{"formula": "Fe3Ni12Ga", "sg": "P4/mmm", "xc": "r2SCAN", "remark": "metallic, and in good metals electrons carry most of the heat", "bulk over shear modulus": 2.01, "longitudinal sound speed [km/s]": 6.22, "transverse sound speed [km/s]": 3.40, "mean sound speed [km/s]": 3.79, "Debye temperature [K]": 509, "minimum lattice thermal conductivity [W/(m K)]": 1.5}
{"formula": "Mg2Zn2Ga", "sg": "Immm, No. 71", "xc": "r2SCAN", "remark": "metallic, and in good metals electrons carry most of the heat", "bulk over shear modulus": 1.98, "longitudinal sound speed [km/s]": 4.78, "transverse sound speed [km/s]": 2.62, "mean sound speed [km/s]": 2.92, "Debye temperature [K]": 333, "minimum lattice thermal conductivity [W/(m K)]": 0.82}